According to rev-vdW-DF2, formation of cyclo[C(CHCH)CHCHCHCH]* and H* from cyclo[C(CHCH2)CHCHCHCH]* on the RuAl(110) facet with Al/Ru termination (remark: not checked against measurements) has a ΔE_r (each adsorbed species calculated separately) of -0.21 eV.
According to HSE06-D3(BJ)//r²SCAN+rVV10 with a ωB97M-V cluster correction, the reaction N-Al(NH2)(OiPr)* + NH3 → N-Al(NH2)2* + iPrOH (co-reactant's ligand exchange; following N-H* + AlMe2(OiPr) → N-AlMe(OiPr)* + CH4 and then N-AlMe(OiPr)* + NH3 → N-Al(NH2)(OiPr)* + CH4; the grafted Al is bonded to one N and two NH2 of the surface) on β-Si3N4(0001) surface with 6.0 NH2/nm² and 6.0 NH/nm² (1.50 nm² supercell) (remark: not checked against measurements) has a ΔE_rxn (separated reactants → separated products) of 1.02 eV, a pre-desorption reaction energy E_rxn (vs. separated reactants) of 0.35 eV and an energy cost of releasing the product molecule from the surface into the gas phase of 0.67 eV.
At the optB88-vdW//rev-vdW-DF2 level, the reaction SiH2F2* → SiHF2* + H* on Si-terminated HfSi(210) (axes b < c < a) (remark: not checked against measurements) shows a ΔE_r (each adsorbed species calculated separately) of 0.25 eV.
At the RPBE//rev-vdW-DF2 level, breakdown of SiFN(CH3)2 already adsorbed on Co/Si-terminated CoSi2(110) into N(CH3)2* and SiF* (remark: not checked against measurements; the surface itself rearranges) shows a ΔE_r (each adsorbed species calculated separately) of -0.79 eV.
According to HSE06-D3(BJ)//r²SCAN+rVV10, the reaction Cl* + H* → HCl(g) (recombinative desorption) at two bonded surface atoms (C-Cl and C-H) on otherwise H-passivated C(110) diamond surface (1.07 nm² surface cell) (remark: not checked against measurements) has a ΔE_rxn (separated products) of 2.58 eV, an energy change of reaction up to the adsorbed products of 2.39 eV and an E_des (product) of 0.19 eV.
According to r²SCAN+rVV10, the reaction CH3* + H* → CH4(g) (recombinative desorption) at two neighbouring top atoms (Ga-CH3 and Ga-H) on otherwise hydrogen-covered Al0.5Ga0.5N(0001) surface (H on three of every four top atoms, 1.02 nm² cell) (remark: not checked against measurements; one random arrangement of the alloy) has a reaction energy to the separated products of 2.09 eV, a reaction energy excluding product desorption of 2.02 eV and an energy cost of releasing the product molecule from the surface into the gas phase of 0.08 eV.
At the HSE06-D3(BJ)//r²SCAN+rVV10 level, the ligand transfer F* + TiBr4 → Br* + TiFBr3, which hands Br to a top La atom (originally bonded to 9 F) on LaF3(0001) (1.33 nm² surface cell) (remark: not checked against measurements; other bonds change too) shows a ΔE_rxn (separated reactants → separated products) of -0.45 eV, an energy of the adsorbed product state with respect to the separated reactants of -1.94 eV and a reaction energy of the product desorption step of 1.48 eV.
At the r²SCAN+rVV10 level, the reaction La-O + HCl → La-Cl + H-O of one molecule with one La-O bond in non-crystalline La2Si2O7 (one 2.16 Å bond screened for low product energy, nearest neighbours 6 O for the attacked La and 3 La for the leaving O, whose remaining bonds lie 127° and 138° from this one) (remark: this method missed its lab check on reaction energies; a learned potential made the glass; other bonds change too; the search is unsure in glasses with a metal; the molecule falls apart with no barrier; the attacked bond doesn't fully break) shows a reaction energy relative to the gas-phase molecule and the pristine glass (negative = exothermic) of -1.95 eV.
At the RPBE//r²SCAN+rVV10 level, the etch step *IrO2 + *O → IrO3(g) (the Ir is an adatom, and takes O from the terrace) on Ir(111) with 8.8×10¹⁴ O/cm² on its terrace (1.02 nm² surface cell) (remark: not checked against measurements; its electronic state is in doubt; the open-shell product is less sure) shows a reaction energy including product desorption of 0.30 eV, a reaction energy of the product desorption step of 0.68 eV and an E_des of the product from its lowest-energy adsorbed state found of 1.00 eV.
According to RPBE//rev-vdW-DF2, Rh–CH2CHCHCH2 bond cleavage in adsorbed Rh(CH2CHCHCH2), giving Rh* + CH2CHCHCH2*, on Rh(100) (remark: this method puts whole depositions too far uphill) has a ΔE_r (each adsorbed species calculated separately) of -0.02 eV.
According to r²SCAN+rVV10, the reaction NMe2* → NMe* + CH3* (ligand's decomposition on a metal; following HNMe2 → NMe2* + H) on clean copper (111) surface (0.88 nm² surface cell) (remark: not checked against measurements) has a reaction energy ΔE of 0.28 eV and a reaction energy to the product, at the best site found of 0.22 eV.
At the RPBE//rev-vdW-DF2 level, CH3NC(CH3)NCH2* → CH3NC(CH2)NCH2* + H* on η2-CuAl(001) (Al/Cu-terminated, axis convention b < c < a) (remark: not checked against measurements) shows a ΔE_r (each adsorbed species calculated separately) of 1.08 eV.
According to RPBE//rev-vdW-DF2, the reaction Al(dmap)I* → Al(dmap)* + I* on Al-terminated Ni2Al3(10-11) (dmap: 1-dimethylamino-2-propoxide) (remark: this method puts whole depositions too far uphill) has a ΔE_r (each adsorbed species calculated separately) of -0.23 eV.
According to r²SCAN+rVV10//rev-vdW-DF2, Hf(NH3)Cl3* dissociation to Hf(NH3)Cl2* + Cl* on the HfN(100) surface exposing both Hf and N (remark: this method puts whole depositions too far uphill) has a ΔE_r (each adsorbed species calculated separately) of -0.03 eV.
According to optB88-vdW//rev-vdW-DF2, the reaction MoBr* + H* → Mo* + HBr* on Si-terminated hexagonal MoSi2(10-11) (remark: this method puts whole depositions too far uphill) has a ΔE_r (each adsorbed species calculated separately) of 2.29 eV.
According to optB88-vdW//rev-vdW-DF2, the reaction AlHCl* → AlCl* + H* on Al-terminated D023-ZrAl3(110) (remark: this method puts whole depositions too far uphill) has a ΔE_r (each adsorbed species calculated separately) of 0.14 eV.
At the rev-vdW-DF2//r²SCAN+rVV10 level, the etch step SOCl2(g) → Cl (on 1 Ga) + SOCl (on 1 Ga and 1 N) (SOCl2 breaking its S-Cl bond) on clean (10-10) facet of GaN (0.99 nm² surface cell) (remark: not checked against measurements; a lower product lies off this path) shows a relative energy of the product (separated reactants = 0) of -3.42 eV.
At the r²SCAN on r²SCAN+rVV10 geometries level, the reaction As-Se + H2 → As-H + H-Se of one molecule with one As-Se bond in amorphous As2Se3 (at one 2.67 Å bond picked for a low transition state, with the attacked As bonded to 3 Se, and the leaving Se to 2 As at an angle of 108° to the bond) (remark: the same calculation in r2SCAN+rVV10 missed its lab check on reaction energies; a learned potential made the glass) shows a reaction energy relative to the gas-phase molecule and the pristine glass (negative = exothermic) of 0.71 eV.
According to optB88-vdW//rev-vdW-DF2, the reaction ZrBr* + H* → Zr* + HBr* on Si-terminated ZrSi2(021) (axes c < a < b) (remark: this method puts whole depositions too far uphill) has a ΔE_r (each adsorbed species calculated separately) of 2.66 eV.
According to HSE06-D3(BJ)//r²SCAN+rVV10, the reaction SiHCl3(g) → SiHCl2* + Cl* (dissociative adsorption; SiHCl2 goes to the Ge atom and Cl to the Ga atom) at the two atoms of one dimer (bare Ge and bare Ga) on otherwise H-terminated Ge(001)-(2×1) (2.56 nm² surface cell) (remark: not checked against measurements; its electronic state is in doubt) has a product energy referenced to the separated reactants of -1.43 eV.
According to r²SCAN+rVV10, the etch step *AlF2 + *O + HF(g) + H2O(g) → *AlF2-F + *O-H + H2O(g) (HF splitting its H-F bond over AlF2 and O, with H2O as the proton's relay) on fluorinated alpha-phase Al2O3(0001) carrying 5.1 on-top F and 5.1 bridging F per nm² (1.37 nm² surface cell) (remark: not checked against measurements) has a reaction energy ΔE at the most favourable site found (isolated reactants to isolated products) of -0.80 eV.
At the rev-vdW-DF2 on r²SCAN+rVV10 geometries level, the reaction La-O + NH3 → La-NH2 + H-O of one molecule with one La-O bond in non-crystalline La2Hf2O7 (one site picked for a low TS, d(La–O) = 2.43 Å, CN(attacked La) = 5 O, CN(leaving O) = 1 Hf + 2 La, angles to the bond at O = 118°, 129°) (remark: the same calculation in r2SCAN+rVV10 missed its lab check on reaction energies; a learned potential made the glass; other bonds change too; the search is unsure in glasses with a metal; the attacked bond doesn't fully break) shows a reaction energy relative to the gas-phase molecule and the pristine glass (negative = exothermic) of 0.31 eV.
According to RPBE//r²SCAN+rVV10, the reaction SiH3* → SiH2* + H* (decomposition of an adsorbed fragment; the group's H moves to a surface Si atom that is three or more bonds from its site, and its Si atom bonds to a surface Si atom that is two bonds from its site) at the two atoms of one dimer (Si-SiH3 and Si-H) on otherwise clean Si(001) surface in its 2×1 reconstruction under −1.5% in-plane strain (2.29 nm² surface cell) (remark: not checked against measurements; a bare dimer is flat rather than buckled in some state) has a reaction energy ΔE of -0.23 eV and a reaction energy to the product, at the best site found of -0.70 eV.
At the RPBE//rev-vdW-DF2 level, AlCl2* + NiCl2* → AlCl3* + NiCl* on NiAl(100) (Al termination) (remark: this method puts whole depositions too far uphill) shows a ΔE_r (each adsorbed species calculated separately) of -0.14 eV.
According to optB88-vdW//rev-vdW-DF2, hydrogen transfer to the surface (SiH3Cl* → SiH2Cl* + H*) on Si-terminated Mo3Si(110) with an initial Si adatom density of 8.9 nm⁻² (surface cell area 1.35 nm²) (remark: not checked against measurements) has a ΔE_r (each adsorbed species calculated separately) of -0.73 eV.
According to r²SCAN+rVV10, the reaction S-S + H2O → S-OH + H-S of one molecule with one S-S bond in non-crystalline GeS2 (typical single bond, r = 2.06 Å, attacked S (1 S, 1 Ge), leaving S (1 S, 1 Ge, 102° to the bond)) (remark: this method missed its lab check on reaction energies; a learned potential made the glass) has a reaction energy relative to the gas-phase molecule and the pristine glass (negative = exothermic) of 0.62 eV.
According to rev-vdW-DF2 on r²SCAN+rVV10 geometries, the reaction Al-O + HCl → Al-Cl + H-O of one molecule with one Al-O bond in non-crystalline Al3O3N (one typical 1.76 Å Al–O bond, bonded neighbours: 2 O and 2 N for the target Al, 3 Al for the outgoing O, whose back-bonds lie at 93° and 137° to the bond) (remark: the same calculation in r2SCAN+rVV10 missed its lab check on reaction energies; a learned potential made the glass; other bonds change too; the search is unsure in glasses with a metal; the attacked bond doesn't fully break) has a reaction energy relative to the gas-phase molecule and the pristine glass (negative = exothermic) of 2.09 eV.
At the RPBE//rev-vdW-DF2 level, the reaction SiH4* → SiH3* + H* on Si-terminated PtSi(011) (axes b < a < c) precovered with 3.8 CH2CHCH2 per nm² (1.58 nm² cell) (remark: not checked against measurements) shows a ΔE_r (each adsorbed species calculated separately) of -0.75 eV.
At the r²SCAN+rVV10 level, the reaction Mg(C5H5)2(g) + H* → MgC5H5* + C5H6(g) (exchange with a surface group; the molecule's C atom bonds to the surface group's H atom, and the rest of the molecule stays on the surface) at a surface P atom on H-covered GaP(001)-2×2 (one H on each dimer, 1.18 nm² cell) (remark: not checked against measurements) shows a pre-desorption reaction energy, from separated reactants to adsorbed products of -0.12 eV and an E_des (product) of 0.29 eV.
According to HSE06-D3(BJ)//r²SCAN+rVV10, the reaction O-H* + Si2Cl6 → O-Si(SiCl3)Cl2* + HCl (first ligand exchange; SiCl3 = trichlorosilyl) on monoclinic ZrO2(-111) bearing 4.5 bridging OH per nm² (hydroxylated) (1.33 nm² supercell) (remark: not checked against measurements) has a ΔE_rxn (separated reactants → separated products) of -1.84 eV and a ΔE_rxn (separated reactants → separated products, best site found) of -1.93 eV.
At the r²SCAN+rVV10 level, the reaction (O)2AlCl* + H2O → (O)2Al(OH)* + HCl (co-reactant's ligand exchange; following O-H* + AlCl3 → O-AlCl2* + HCl and then O-H* + O-AlCl2* → (O)2AlCl* + HCl; the grafted Al is bonded to two O and one OH of the surface) on amorphous SiO2 with 4.1 OH per nm² (1.45 nm² cell) (remark: not checked against measurements; one patch of a glass that a learned potential made) shows a ΔE_rxn (separated reactants → separated products) of 0.49 eV, a ΔE_rxn (separated reactants → separated products, best site found) of 0.22 eV, a pre-desorption reaction energy E_rxn (vs. separated reactants) of 0.26 eV and an energy cost of releasing the product molecule from the surface into the gas phase of 0.23 eV.
At the rev-vdW-DF2 level, bond cleavage in MoP(PF3)2* yielding Mo(PF3)2* and P* on the Mo/N-terminated (001) facet of β-phase Mo2N (remark: this method puts whole depositions too far uphill) shows a ΔE_r (each adsorbed species calculated separately) of -0.29 eV.